Calculations on Pt1 W2 in #140 (on the lattice of W2Co) with HSE06 yield a DOS within ~0.2 eV of E_F of 0.435 states/eV per atom. Calculations on WMoRuPt in Ama2 (on the lattice of NbMoRuPt) with rev-vdW-DF2 yield a DOS within ~0.2 eV of E_F of 0.779 states/eV per atom. Calculations on Hg1 Ni1 in #221 (-2.25% biaxial strain in the (001) plane) with rev-vdW-DF2 yield a DOS within ~0.2 eV of E_F of 0.624 states/eV per atom, an average Fermi velocity of 5.239 10⁵ m/s, an E(ε) − E(0) of 1.695 meV atom⁻¹ and an avg. in-plane stress (+ = tension) of -0.386 GPa. Calculations on CdCN2 (cadmium cyanamide) in #166 with LDA yield a DOS within ~0.2 eV of E_F of 0.200 states/eV per atom and an average Fermi velocity of 3.757 10⁵ m/s. With PBEsol, we obtain for C49 titanium disilicide a DOS within ~0.2 eV of E_F of 0.262 states/eV per atom. Calculations on Al1 Ge1 Ta4 in #97 with PBEsol yield a DOS within ~0.2 eV of E_F of 0.605 states/eV per atom, a VRH shear modulus G of 112.5 GPa, a VRH Young's modulus of 285.0 GPa, an elastic stiffness c11 of 314.7 GPa, an elastic stiffness c12 of 170.1 GPa and an elastic stiffness c13 of 129.7 GPa. With PBEsol, we obtain for HfTiZnIn in P4mm (+2.4% biaxial strain in the (001) plane, other dimensions held) a DOS within ~0.2 eV of E_F of 1.044 states/eV per atom, an average Fermi velocity of 2.374 10⁵ m/s, an E(ε) − E(0) of 15.39 meV atom⁻¹ and an avg. in-plane stress (+ = tension) of 5.263 GPa. With BEEF-vdW, we obtain for Ir1 Nb2 Pt5 in #139 (-3% uniaxial strain along [100]) a DOS within ~0.2 eV of E_F of 0.992 states/eV per atom, an E(ε) − E(0) of 15.42 meV atom⁻¹ and a stress along the uniaxial loading direction (positive for tension) of -10.90 GPa. Calculations on Cu2 Hg1 S2 Sn1 Te2 in #42 with PBEsol yield a DOS within ~0.2 eV of E_F of 0.120 states/eV per atom, a VRH shear modulus G of 19.95 GPa, a VRH Young's modulus of 53.87 GPa, a ν (Hill average) of 0.350, a v_L (polycrystal) of 3.688 km/s and a transverse wave speed c_T in a polycrystalline solid of 1.769 km/s. Calculations on Al1 Au3 Pd4 in #139 (on the lattice of Pd4Zn3Al) with PBEsol yield a DOS within ~0.2 eV of E_F of 0.243 states/eV per atom. With HSE03+SOC, we obtain for Ge1 In1 La2 in #38 a DOS within ~0.2 eV of E_F of 0.863 states/eV per atom and an average Fermi velocity of 2.615 10⁵ m/s. Calculations on Cu2 Ga1 In1 Ti2 in #187 (on the lattice of Ti2Pd2InGa) with optB88-vdW yield a DOS within ~0.2 eV of E_F of 0.884 states/eV per atom. With PBEsol, we obtain for MnCo3Ga4 in P4/mmm (+3% uniaxial strain along [001]) a DOS within ~0.2 eV of E_F of 0.418 states/eV per atom, a near-E_F spin polarization of -9.84 %, a largest local spin magnetic moment μ_spin of 2.458 Bohr magnetons, an E(ε) − E(0) of 2.458 meV atom⁻¹ and a stress along the uniaxial loading direction (positive for tension) of 2.375 GPa. With HSE06, we obtain for Al1 Au3 Ga1 Sb5 in #160 a DOS within ~0.2 eV of E_F of 0.436 states/eV per atom. With TM, we obtain for Au1 Cu1 Mg1 Ti1 in #216 (on the lattice of MgTiAuAg) a DOS within ~0.2 eV of E_F of 0.617 states/eV per atom and an average Fermi velocity of 3.608 10⁵ m/s. Calculations on Cd1 In2 Mg1 Pt2 in #115 with rMS-RPBEl yield a DOS within ~0.2 eV of E_F of 0.410 states/eV per atom. With WC, we obtain for Ge3 La4 Sn1 in #8 a DOS within ~0.2 eV of E_F of 0.839 states/eV per atom. With r2SCAN+SOC, we obtain for Cu1 Ru4 Ta3 in #47 (+4.5% uniaxial strain along [001]) a DOS within ~0.2 eV of E_F of 0.313 states/eV per atom, an E(ε) − E(0) of 23.36 meV atom⁻¹ and a stress along the uniaxial loading direction (positive for tension) of 11.07 GPa. Calculations on RhAl3 in Cmcm with r2SCAN+rVV10 yield a DOS within ~0.2 eV of E_F of 0.339 states/eV per atom. Calculations on B1 Be1 Ga1 in #216 with AM05 yield a DOS within ~0.2 eV of E_F of 0.045 states/eV per atom, a VRH shear modulus G of 113.7 GPa, a VRH Young's modulus of 271.0 GPa, an elastic stiffness c11 of 328.2 GPa, an elastic stiffness c12 of 55.33 GPa and an elastic stiffness c44 of 100.7 GPa. With HSE06, we obtain for Ge1 Pt3 Si4 in #146 a DOS within ~0.2 eV of E_F of 0.153 states/eV per atom. With PBEsol, we obtain for Ga1 Pt4 Sn1 in #123 (remark: doubtful) a DOS within ~0.2 eV of E_F of 0.351 states/eV per atom. With r2SCAN, we obtain for A15 Nb3Te a DOS within ~0.2 eV of E_F of 0.522 states/eV per atom, a VRH shear modulus G of 93.65 GPa, a VRH Young's modulus of 239.2 GPa, an elastic stiffness c11 of 326.8 GPa, an elastic stiffness c12 of 104.9 GPa and an elastic stiffness c44 of 83.63 GPa. With WC, we obtain for Ge1 Lu2 Ni2 Si1 in #187 a DOS within ~0.2 eV of E_F of 0.544 states/eV per atom. Calculations on Al1 As3 Sb2 in #164 with LDA yield a DOS within ~0.2 eV of E_F of 0.379 states/eV per atom. With SCAN, we obtain for InGaPBi in P2221 a DOS within ~0.2 eV of E_F of 0.058 states/eV per atom. Calculations on Ba1 Y1 in #187 with GAM yield a DOS within ~0.2 eV of E_F of 2.085 states/eV per atom, an average Fermi velocity of 1.770 10⁵ m/s, a Drude plasma energy ħω_p averaged over directions of 2.426 eV, an ab-plane unscreened plasma frequency of 2.485 eV, an ω_p ∥ c of 2.304 eV and a (ρλ)_avg over directions of 18.56 10⁻¹⁶ Ω m². With LDA, we obtain for Ga2 Sc1 Sr1 Zn2 in #164 a DOS within ~0.2 eV of E_F of 0.414 states/eV per atom. Calculations on Al3 Ir2 in #139 with PBEsol yield a DOS within ~0.2 eV of E_F of 0.555 states/eV per atom, a Drude plasma energy ħω_p averaged over directions of 4.606 eV, an ab-plane unscreened plasma frequency of 5.434 eV, an ω_p ∥ c of 2.140 eV, a (ρλ)_avg over directions of 10.97 10⁻¹⁶ Ω m² and a (ρλ)_ab of 7.933 10⁻¹⁶ Ω m². Calculations on ZrTiTe4 in P2/m (-3% uniaxial strain along [001], other dimensions held) with HSE06+D3(BJ) (remark: doubtful) yield a DOS within ~0.2 eV of E_F of 0.246 states/eV per atom. Calculations on Al3 Pt1 Si2 Y3 in #189 with LDA yield a DOS within ~0.2 eV of E_F of 0.407 states/eV per atom. With PBEsol, we obtain for S2 Se4 Ta2 W1 in #8 a DOS within ~0.2 eV of E_F of 0.227 states/eV per atom.